First-principles data

NH2 adsorbed on a (110) molybdenum surface already carrying 1.7 acetylacetonate groups per square nanometer, 1.75 nm² cell, acac: acetylacetonate; r2SCAN+rVV10//rev-vdW-DF2 (remark: the same calculation in rev-vdW-DF2 missed its lab check on clean surfaces; the search may have missed a lower arrangement of the layer; the clean surface's cell may differ in width); adsorption energy relative to that on the clean surface (positive = destabilized) 0.02 eV
atomic H adsorbed on Ru(0001) precovered with 1.3 hfac per nm², 1.59 nm² cell, hfac: hexafluoroacetylacetonate; rev-vdW-DF2 (remark: this method missed its lab check on clean surfaces; the clean surface's cell may differ in width); adsorption energy relative to that on the clean surface (positive = destabilized) 0.01 eV
SiH3SiHSiH3 adsorbed on Si-terminated C54-TiSi2(111) precovered with 3.9 (Cp) per nm², 1.82 nm² cell; r2SCAN+rVV10//rev-vdW-DF2 (remark: the same calculation in rev-vdW-DF2 missed its lab check on clean surfaces; the layer rearranges into a higher form than its reference, and a lower one may exist; the layer has a lower arrangement that the search missed; the clean surface's cell may differ in width); adsorption energy relative to that on the clean surface (positive = destabilized) 1.51 eV
atomic H adsorbed on Al-terminated θ-CuAl2(001) precovered with 10.9 H per nm², 1.83 nm² surface supercell; optB88-vdW//rev-vdW-DF2 (remark: the same calculation in rev-vdW-DF2 missed its lab check on clean surfaces; the clean surface's cell may differ in width); adsorption energy relative to that on the clean surface (positive = destabilized) 0.18 eV
H2 on the Al/Co-terminated (110) surface of CoAl at an initial CH3 coverage of 7.7 nm⁻², 0.91 nm² surface supercell; optB88-vdW//rev-vdW-DF2 (remark: the same calculation in rev-vdW-DF2 missed its lab check on clean surfaces; it may split as it lands; an adsorbed state may be short-lived); adsorption energy relative to that on the clean surface (positive = destabilized) -0.03 eV
CH3 on the (111) face of iridium precovered by N,N′-dimethylacetamidinate at 2.5 per nm², 1.61 nm² cell, Me-amd: N,N'-dimethylacetamidinate; RPBE//rev-vdW-DF2 (remark: the same calculation in rev-vdW-DF2 missed its lab check on clean surfaces; the clean surface's cell may differ in width); adsorption energy relative to that on the clean surface (positive = destabilized) 0.26 eV
Co(iPr-amd)2 adsorbed on Co/Si-terminated CoSi(100) precovered with 0.6 iPr-amd per nm², 1.56 nm² cell, iPr-amd: N,N'-diisopropylacetamidinate; optB88-vdW//rev-vdW-DF2 (remark: the same calculation in rev-vdW-DF2 missed its lab check on clean surfaces; an adsorbed state may be short-lived; close to its periodic image, so may depend on the cell's size); adsorption energy relative to that on the clean surface (positive = destabilized) 1.21 eV
Si2Cl6 on NiSi(111) with mixed Ni/Si termination and an iPr-amd precoverage of 1.3 per nm², 1.54 nm² cell, iPr-amd: N,N'-diisopropylacetamidinate; rev-vdW-DF2 (remark: this method missed its lab check on clean surfaces; the clean surface's cell may differ in width); adsorption energy relative to that on the clean surface (positive = destabilized) -0.08 eV
CH3OH on Rh(211) in the presence of preadsorbed EtCp (1.7 ligands/nm²), 1.78 nm² surface supercell; r2SCAN+rVV10//rev-vdW-DF2 (remark: the same calculation in rev-vdW-DF2 missed its lab check on clean surfaces; the slab's lower magnetic state isn't used; the clean surface's cell may differ in width); adsorption energy relative to that on the clean surface (positive = destabilized) 0.07 eV
SiH3N(CH3)2 adsorbed on Ni-terminated δ-Ni2Si(100) (axes b < a < c) precovered with 3.8 N(CH3)2 per nm², 1.05 nm² cell; optB88-vdW//rev-vdW-DF2 (remark: the same calculation in rev-vdW-DF2 missed its lab check on clean surfaces; the surface itself rearranges; the layer rearranges into a higher form than its reference, and a lower one may exist; an adsorbed state may be short-lived; it may split as it lands); adsorption energy relative to that on the clean surface (positive = destabilized) 0.73 eV
I adatom on Si-precovered (11.8 per nm²), Si-terminated TaSi2(10-12), 1.53 nm² surface supercell; RPBE//rev-vdW-DF2 (remark: the same calculation in rev-vdW-DF2 missed its lab check on clean surfaces; the surface itself rearranges); adsorption energy relative to that on the clean surface (positive = destabilized) -0.24 eV
H2O adsorbed on Si-terminated IrSi(011) (axes b < a < c) precovered with 5.1 OH per nm², 1.57 nm² surface supercell; r2SCAN+rVV10//rev-vdW-DF2 (remark: the same calculation in rev-vdW-DF2 missed its lab check on clean surfaces; it binds differently on the clean surface); adsorption energy relative to that on the clean surface (positive = destabilized) 0.13 eV